Computed values

## Al₄GePt, (101) slab, film thickness ~14 Å, plane indexed on the ordered lattice, Tl replacing the outermost Al atoms
HSE06 results
work function: 3.88 eV

## Co₂Pt, (001) slab, roughly 11 Å in thickness, outermost Co sites occupied by Rh
LDA results
work function: 5.61 eV

## Mn₃Sn, (101̄0) slab, roughly 9 Å in thickness, outermost Sn sites occupied by Pb
BEEF-vdW results
remark: doubtful
work function: 4.45 eV

## (001)-oriented Mo₆Ta₅W surface (Immm, no. 71), 6.8 Å thick layer
HISS results
work function: 4.84 eV

## (110)-oriented CuIn₂Sn₂ surface (C2/c, no. 15), 11.2 Å thick layer
PBEsol results
work function: 4.13 eV

## (112̄0)-oriented C₃Mo₄ surface (R3m, no. 160), 7.5 Å thick layer
LDA results
work function: 4.70 eV

## (112̄0)-oriented Ir₂RuSi₂ surface (P3̄m1, no. 164), 11.9 Å thick layer
OFR2 results
work function: 4.86 eV

## SrMgPt2Sn (I-4m2), (100) surface, 8.7 Å film
LDA results
work function: 3.84 eV

## V2Au (C2/m), (001) surface, 5.9 Å film
r2SCAN results
work function: 4.66 eV

## Zr2Rh2Ag (P4/mbm), (100) surface, 11.2 Å film
r2SCAN+SOC results
work function: 3.78 eV

## neptunium trichloride (NpCl₃) (P6₃/m, no. 176), (0001) facet, 8.4 Å thick layer
PBEsol results
remark: doubtful
work function: 4.47 eV

## La3RhPt2In3 (P-62m), (10-10) surface, 13.3 Å film
r2SCAN+SOC results
work function: 3.02 eV